According to RPBE, Al diffusion along the bcc Mo Σ5[001](310) STGB (remark: the same calculation in r2SCAN missed its lab check) has an aluminum interstitial or interstitialcy migration barrier in the [001] direction of 0.97 eV and an aluminum interstitial or interstitialcy migration barrier in the [1-30] direction of 0.97 eV.